{"formula": "OH on the bare platinum (111) surface", "case": "adsorbed as the whole molecule, 0.94 per square nanometre", "xc": "RPBE", "shortest O-Pt bond length between adsorbate and surface [Å]": 2.18}